Calculated properties

| formula | space group | theory | result |
|---|---|---|---|
| BaYSe2F | P4/mmm | r²SCAN+rVV10 and r²SCAN | Fröhlich α (electrons) 2.60; polaron binding energy E_pol (electron) 61 meV; polaron effective mass m*p (electron) 0.64 mₑ; Fröhlich α (holes) 3.00; E_bind of the hole polaron 71 meV; effective mass of the hole polaron 0.98 mₑ |
| matlockite-type strontium fluorochloride | - | r2SCAN | Fröhlich α (electrons) 3.55; polaron binding energy E_pol (electron) 133 meV; polaron effective mass m*p (electron) 1.3 mₑ; Fröhlich α (holes) 9.52; mean energy of the longitudinal polar phonons 36 meV |
| Bi12TiO20 | I23 | r2SCAN | Fröhlich α (electrons) 2.43; polaron binding energy E_pol (electron) 114 meV; polaron effective mass m*p (electron) 1.3 mₑ; Fröhlich α (holes) 2.94; E_bind of the hole polaron 139 meV; effective mass of the hole polaron 2.3 mₑ |
| MgLi₂Br₄ | Cmmm | r2SCAN | Fröhlich α (electrons) 2.37; polaron binding energy E_pol (electron) 92 meV; polaron effective mass m*p (electron) 0.53 mₑ; Fröhlich α (holes) 6.90; mean energy of the longitudinal polar phonons 38 meV |
| Ga₃LaCaS₇ | P2₁ | r2SCAN | Fröhlich α (electrons) 1.97; polaron binding energy E_pol (electron) 59 meV; polaron effective mass m*p (electron) 0.91 mₑ; Fröhlich α (holes) 2.42; E_bind of the hole polaron 72 meV; effective mass of the hole polaron 1.5 mₑ |
| CaY2PtO6 | P21/c | r2SCAN | Fröhlich α (electrons) 5.33; polaron binding energy E_pol (electron) 285 meV; Fröhlich α (holes) 3.43; E_bind of the hole polaron 182 meV; effective mass of the hole polaron 3.3 mₑ; mean energy of the longitudinal polar phonons 50 meV |
| WSe₂ (tungsten diselenide) | P6̄m2 | r²SCAN+rVV10 and r²SCAN | Fröhlich α (electrons) 0.015; polaron binding energy E_pol (electron) 0.42 meV; polaron effective mass m*p (electron) 0.55 mₑ; Fröhlich α (holes) 0.018; E_bind of the hole polaron 0.54 meV; effective mass of the hole polaron 0.88 mₑ |
| CsBe₂(BO₃)F₂ (CBBF) | R32 | r2SCAN | Fröhlich α (electrons) 3.30; polaron binding energy E_pol (electron) 173 meV; polaron effective mass m*p (electron) 1.0 mₑ; Fröhlich α (holes) 9.55; mean energy of the longitudinal polar phonons 50 meV |
| CsTbZnSe3 | Cmcm | r²SCAN+rVV10 and r²SCAN | Fröhlich α (electrons) 2.14; polaron binding energy E_pol (electron) 47 meV; polaron effective mass m*p (electron) 0.96 mₑ; Fröhlich α (holes) 2.30; E_bind of the hole polaron 50 meV; effective mass of the hole polaron 1.1 mₑ |
| Ba3(PSe4)(PO4) | P-1 | r2SCAN | Fröhlich α (electrons) 3.50; polaron binding energy E_pol (electron) 79 meV; polaron effective mass m*p (electron) 1.7 mₑ; Fröhlich α (holes) 4.47; E_bind of the hole polaron 102 meV; mean energy of the longitudinal polar phonons 21 meV |
| monoclinic Cu₂SiS₃ | Cc | r2SCAN | Fröhlich α (electrons) 0.361; polaron binding energy E_pol (electron) 17 meV; polaron effective mass m*p (electron) 0.73 mₑ; Fröhlich α (holes) 0.384; E_bind of the hole polaron 18 meV; mean energy of the longitudinal polar phonons 47 meV |
| CHKN₄O | P2₁/c | r²SCAN+rVV10 and r²SCAN | Fröhlich α (electrons) 7.83; Fröhlich α (holes) 8.21; mean energy of the longitudinal polar phonons 36 meV |
| NH4In(C2O4)2·2H2O | P6222 | r²SCAN+rVV10 and r²SCAN | Fröhlich α (electrons) 16.9; Fröhlich α (holes) 22.0; mean energy of the longitudinal polar phonons 37 meV |
| AlGa₂Te₃ | C2/m | r²SCAN+rVV10 and r²SCAN | Fröhlich α (electrons) 0.276; polaron binding energy E_pol (electron) 7.0 meV; polaron effective mass m*p (electron) 0.26 mₑ; mean energy of the longitudinal polar phonons 25 meV |
| GaOF | P41212 | r2SCAN | Fröhlich α (electrons) 1.90; polaron binding energy E_pol (electron) 128 meV; polaron effective mass m*p (electron) 0.53 mₑ; Fröhlich α (holes) 5.72; mean energy of the longitudinal polar phonons 66 meV |
| Zn₂Ba₂P₂O | C2/m | r2SCAN | Fröhlich α (electrons) 1.05; polaron binding energy E_pol (electron) 38 meV; polaron effective mass m*p (electron) 0.41 mₑ; Fröhlich α (holes) 1.37; E_bind of the hole polaron 50 meV; effective mass of the hole polaron 0.84 mₑ |